r²SCAN+rVV10 gives a free-standing (111) film of 6 cation layers cut from polar orthorhombic (Pca21) HfO2 (polar axis c, with 1 × (OH⁻ added on the positive face and H⁺ added on the negative face), doped with 1 Ti for Hf per 45 Å² cell, dopants in the outermost cation layer at the polarization's positive face) (remark: not checked against measurements) a mean effective coordination number of Ti of 4.5, a mean bond length of Ti of 1.932 Å, a mean Bader charge of Ti of 2.27 e and a mean change in the bond vectors far from the dopants of 0.00 Å.